Calculated properties

Task: estimate the r2SCAN+rVV10 result for a free-standing brookite TiO2(111) slab with 4 cation layers (top and bottom surfaces each with 7 H2O added per 74 Å², Miller indices of the 9.2 × 5.4 × 5.1 Å cell) (remark: not checked against measurements).
Answer: out-of-plane distance between metal-ion layers 1 and 2, numbered from each free surface and averaged over the two 3.470 Å and out-of-plane distance between metal-ion layers 2 and 3, numbered from each free surface and averaged over the two 3.450 Å

Task: estimate the r2SCAN+rVV10 result for a substrate-free cubic CeO2 film (Fm-3m fluorite phase, (100) orientation, 6 cation layers) (both in-plane lattice parameters strained by -2%, bare faces) (remark: not checked against measurements).
Answer: out-of-plane distance between metal-ion layers 1 and 2, numbered from each free surface and averaged over the two 2.779 Å, out-of-plane distance between metal-ion layers 2 and 3, numbered from each free surface and averaged over the two 2.754 Å and out-of-plane distance between metal-ion layers 3 and 4, numbered from each free surface and averaged over the two 2.750 Å